crystal  case  functional  remark  E_pot relative to the resting slab plus the isolated projectile [eV]
Si(100)-(2×1):H with one H per dimer Si atom  one impact of a neutral 50 eV Ar atom, incident along the normal, on a line that passes 1.92 Å from Si 1.2 Å below the top and 0.14 Å from Si 2.5 Å below the top, slab at 0 K, at the moment of the greatest force on the projectile  RPBE on r2SCAN geometries  not checked against measurements; one trajectory, not a mean  24.98
amorphous SiO2 with 4.1 Si-CH3 per nm²  one impact of a neutral 25 eV Ar atom, incident along the normal, aimed at a point 0.1 Å from the highest Si atom, on a line that passes 1.28 Å from H 1.7 Å above the top and 1.40 Å from C 0.8 Å above the top, slab at 0 K, at the moment of the greatest force on the projectile  RPBE on r2SCAN geometries  not checked against measurements; one trajectory, not a mean; a learned potential made the glass  13.81